| crystal | system | method | remark | result |
|---|---|---|---|---|
| a-InGaZnO$_4$ (low density, 4.75 g/cc) | O atom (neighbours Ga at 1.87 Å (which has 5 O), Ga at 1.87 Å (4 O), Ga at 1.96 Å (5 O)), pristine, quenched model 7 | HSE06 ΔSCF on r2SCAN geometries | not checked against measurements; a learned potential made the glass | core-level O 1s binding-energy shift (relative to its element's mean in the defect-free film) 0.52 eV |
| SiO$_2$/Si(110) | O atom (bonded to 2 Si at 1.63 to 1.64 Å with an angle of 144°; 3.3 Å from the defect's centre; 0.9 Å into the amorphous SiO2 from the interface) at a Si dangling bond (backed by three Si, a centre of the Pb family) (charge +1; 1.0 Å into the Si from the interface) in a stack | HSE06 ΔSCF | atoms' shifts narrowly missed their lab check; one small model of the interface | core-level O 1s binding-energy shift (relative to the same atom without the defect) 0.48 eV |
| α-cristobalite SiO$_2$ (101) with silanol number α$_{OH}$ = 4.9 nm⁻² (single silanols) | O atom (in C8H21HfN2O; bonded to H and Hf; accepting an H bond from O) of the adsorbed product of the step O-Hf(NEt2)3* + H2O → O-Hf(NEt2)2(OH)* + HNEt2 (earlier: Hf(NEt2)4 binds at O-H and loses NEt2 as HNEt2), surface concentration Γ = 0.61 nm⁻² | HSE06 ΔSCF on r2SCAN+rVV10 geometries | not checked against measurements; the product may have lower forms | core-level O 1s binding-energy shift (relative to O bonded to 2 H in gaseous H2O) -2.86 eV |
| amorphous In-Ga-Zn oxide (In:Ga:Zn = 5:1:3) | O atom (neighbours Ga at 1.82 Å (which has 4 O), Ga at 1.87 Å (3 O), Zn at 2.04 Å (5 O); 3.13 Å from the defect) at an O vacancy (charge 0; the missing O was bonded to 1 Ga and 2 Zn; nearest metals Ga at 1.6 Å, Zn at 1.7 Å, Zn at 1.8 Å, In at 3.0 Å and Ga at 3.4 Å) | LAK ΔSCF on r2SCAN geometries | not checked against measurements; a learned potential made the glass | core-level O 1s binding-energy shift (relative to its element's mean in the defect-free film) 0.07 eV |
| amorphous oxide with a metal composition of In:Ga:Zn = 2:1:1 | O atom (of a hydroxyl; neighbours Ga at 1.98 Å (which has 4 O), Zn at 2.26 Å (5 O), In at 2.28 Å (6 O); H at 1.016 Å; 1.02 Å from the defect) at interstitial H (charge +1; as a hydroxyl; nearest metals Ga at 2.3 Å, Zn at 2.5 Å, In at 2.7 Å, Ga at 2.7 Å and Zn at 2.8 Å) | HSE06 ΔSCF on r2SCAN geometries | a learned potential made the glass; without the cell's charged background, about 0.2 eV higher per unit of positive charge | core-level O 1s binding-energy shift (relative to its element's mean in the defect-free film) 1.44 eV |
| gallium zinc oxide (amorphous, 1 Ga per 5 Zn) | O atom (neighbours Zn at 1.83 Å (which has 3 O), Zn at 1.90 Å (4 O), Zn at 1.94 Å (4 O); 2.76 Å from the defect) at an O vacancy holding one H (charge +1; as H on metal; the missing O was bonded to 1 Ga and 2 Zn; nearest metals Ga at 1.9 Å, Zn at 2.0 Å, Zn at 2.6 Å, Zn at 2.8 Å and Zn at 2.9 Å) | r2SCAN ΔSCF | not checked against measurements; a learned potential made the glass; includes a lasting rearrangement of the glass; without the cell's charged background, about 0.2 eV higher per unit of positive charge | core-level O 1s binding-energy shift (relative to its element's mean in the defect-free film) -0.43 eV |
| monoclinic HfO2(001) on amorphous SiO2 | O atom (bonded to 2 Si at 1.69 to 1.70 Å and 1 Hf at 2.32 Å; 6.4 Å from the defect's centre; 0.6 Å into the amorphous SiO2 from the interface) at interstitial H (charge +1; 0.4 Å into the amorphous SiO2 from the interface) in a stack | r2SCAN ΔSCF on HSE06 geometries | atoms' shifts narrowly missed their lab check; one small model of the interface; includes this model's interface dipole | core-level O 1s binding-energy shift (relative to the mean line inside the monoclinic HfO2 without the defect) 2.34 eV |
| amorphous In-Ga-Zn oxide (In:Ga:Zn = 2:2:1) | O atom (neighbours Ga at 1.84 Å (which has 4 O), In at 2.20 Å (6 O), In at 2.32 Å (6 O), In at 2.40 Å (5 O)), defect-free, quenched sample 3 | r2SCAN ΔSCF | not checked against measurements; a learned potential made the glass | core-level O 1s binding-energy shift (relative to its element's mean in the defect-free film) 0.15 eV |
| orthorhombic Hf0.5Zr0.5O2(100) on amorphous SiO2 | O atom (bonded to 2 Si at 1.62 Å with an angle of 160°; 4.9 Å from the defect's centre; 5.3 Å into the amorphous SiO2 from the interface) at an O vacancy (charge 0; 3.3 Å into the amorphous SiO2 from the interface) in a stack | HSE06 ΔSCF | atoms' shifts narrowly missed their lab check; one small model of the interface; the alloy is an ordered stand-in; includes this model's interface dipole | core-level O 1s binding-energy shift (relative to the mean line inside the orthorhombic Hf0.5Zr0.5O2 without the defect) 1.98 eV |
| amorphous Al2O3 on amorphous InGaZnO4 | O atom (bonded to 1 Ga at 1.89 Å, 2 Zn at 2.05 to 2.06 Å and 1 In at 2.29 Å; 2.5 Å from the defect's centre; 5.7 Å into the amorphous InGaZnO4 from the interface) at an O vacancy (charge 0; 6.4 Å into the amorphous InGaZnO4 from the interface) in a stack | PBEsol ΔSCF on HSE06 geometries | atoms' shifts narrowly missed their lab check; one small model of the interface | core-level O 1s binding-energy shift (relative to the mean line inside the amorphous InGaZnO4 without the defect) 0.14 eV; initial-state part of the O 1s shift (relative to the mean line inside the amorphous InGaZnO4 without the defect) 0.35 eV; final-state (screening) part of the O 1s shift (relative to the mean line inside the amorphous InGaZnO4 without the defect) -0.21 eV |
| ($\bar{1}$11)-oriented monoclinic HfO$_2$ after surface hydroxylation (2.3 × 10¹⁴ terminal and 2.3 × 10¹⁴ bridging OH groups/cm²) | O atom (in C5H13O2Si; bonded to C and Si, and to Hf of the surface; one of 2 alike) of the adsorbed product of the step O-H* + Si(nPr)(OMe)3 → O-Si(nPr)(OMe)2* + MeOH, surface concentration Γ = 0.76 nm⁻² | r2SCAN ΔSCF on r2SCAN+rVV10 geometries | not checked against measurements; the product may have lower forms | core-level O 1s binding-energy shift (relative to O bonded to C and Si in gaseous Si(nPr)(OMe)3) -0.51 eV; initial-state part of the O 1s shift (relative to O bonded to C and Si in gaseous Si(nPr)(OMe)3) 1.09 eV; final-state (screening) part of the O 1s shift (relative to O bonded to C and Si in gaseous Si(nPr)(OMe)3) -1.60 eV |
| amorphous In-Zn oxide (In:Zn = 1:3) | O atom (neighbours Zn at 1.94 Å (which has 4 O), Zn at 2.00 Å (4 O), In at 2.12 Å (6 O), In at 2.15 Å (6 O)), defect-free, quenched sample 4 | LAK ΔSCF on r2SCAN geometries | not checked against measurements; a learned potential made the glass | core-level O 1s binding-energy shift (relative to its element's mean in the defect-free film) 0.19 eV |